Calculated properties

Crystal, Space group, System, experiment, Method, Remark, Result
La4N2O3, C2/m, -, -, SevenNet-0+D3(BJ) (machine-learned potential), -, formation energy -2.53 eV/atom
YAgSe2, P2/m, -, -, PBEsol, -, bulk modulus 52 GPa
Ti2Al, P6_3/mmc, -, -, r2SCAN, -, volume 16.5 Å³/atom
BaBi4O6Br2, I4/mmm, "V(O)^{0} (next to 4 Bi), 26-atom host supercell", -, rVV10, -, density of states within about 0.4 eV of the Fermi level 0.281 states/eV per atom
Mn3N2, I4/mmm, -, "a = 2.974, c = 12.126 Å (tetragonal)", PBEsol, -, lattice constant a 2.815 Å; lattice constant c 11.58 Å
CsRbC2O2, Cmcm, -, -, r2SCAN, -, mean electron effective mass 0.58 m_e
AlTaC2, P3m1, "Ga(Al), on 1 of 9 sublattice sites", -, r2SCAN, -, lattice constant a 3.544 Å; lattice constant c 4.589 Å; mean distance from the doped site to its 5 nearest neighbours 2.193 Å; change in volume per atom 0.817 %
In4Sc2Ag5Pd, I4mm, -, -, OFR2, doubtful: it includes the strain energy of another functional's geometry, energy of mixing from In2ScPd3 and In2ScAg3 in the P4/mmm structure -12.31 meV/atom
MgV2O4, I4_1/amd, "Sb(V), on 1 of 8 sublattice sites", -, PBEsol+U, -, density of states within about 0.4 eV of the Fermi level 0.123 states/eV per atom; spin polarisation near the Fermi level 10.06 %; net spin moment of the cell 3.628 μB; largest spin moment on one atom 2.193 μB
pyrite-type PbO2, -, "Ge(Pb), on 1 of 16 sublattice sites", -, PET-OMat-S (machine-learned potential), -, substitution energy -1.44 eV
MnS, I-4m2, "In substituting for Mn, 1 in 16", -, r2SCAN, -, computed widest gap near the Fermi level 1.468 eV; computed gap between filled and empty levels 0.359 eV
CoNi5Cu4, P4/mmm, "(110) surface, 7.0 Å film", -, WC, -, work function 4.61 eV
HfTaTi2Se8, Cm, "neutral Se interstitial, 36-atom cell", -, HSE06+D3(BJ), -, density of states within about 0.4 eV of the Fermi level 0.277 states/eV per atom
W2C, -, "(11-20) slab, thickness of about 10 Å, with substitution of the outermost W by Mo", -, HSE06, -, work function 3.42 eV
ZrPd6Au2, C2/m, "(1 0 0) slab, 12.6 Å slab", -, PBEsol, -, density of states within about 0.2 eV of the Fermi level 0.599 states/eV per atom
CdCu2O3, Pmmn, -, -, r2SCAN, -, volume 11.9 Å³/atom
YCuSi3, P2/m, "(1 1 0) slab, 8.4 Å slab", -, PBEsol, -, density of states within about 0.2 eV of the Fermi level 0.230 states/eV per atom
CoPt2, Cmcm, "(0 0 1) slab, 7.6 Å slab", -, r2SCAN, -, density of states within about 0.2 eV of the Fermi level 0.894 states/eV per atom; spin polarisation near the Fermi level -35.63 %; largest spin moment on one atom 2.229 μB
TlAlPo2, I4/mcm, "(1 0 1) slab, 8.1 Å slab", -, PBEsol, -, surface energy 0.39 J/m2
PtSe2, R-3m, "freestanding sheet, 1-layer-thick film", -, r2SCAN+D3(BJ), -, cleavage energy 0.38 J/m2
wadsleyite (Mg2SiO4), Imma, "Ag(Si), on 1 of 8 sublattice sites", "undoped Mg2SiO4 (forsterite, Pnma): band gap 8.7 eV (300 K, normal-incidence specular reflectance)", DD-r2SCANH, -, computed widest gap near the Fermi level 3.771 eV; computed gap between filled and empty levels 3.515 eV; net spin moment of the cell 3 μB; largest spin moment on one atom 0.668 μB
Zr3Mo3N4, R32, "Ta(Zr), on 1 of 12 sublattice sites", -, r2SCAN+SOC, doubtful: it includes the strain energy of another functional's geometry, substitution energy 1.10 eV
Zr5Se8, R-3m, -, -, PBEsol, -, computed band gap 0.00 eV
V8W, I4/mmm, -, -, MACE-MPA-0 (machine-learned potential), -, elastic constant C44 22.29 GPa; Poisson's ratio (Hill average) 0.411; longitudinal speed of sound in a polycrystal 5.567 km/s; transverse speed of sound in a polycrystal 2.168 km/s; elastic Debye temperature 306.1 K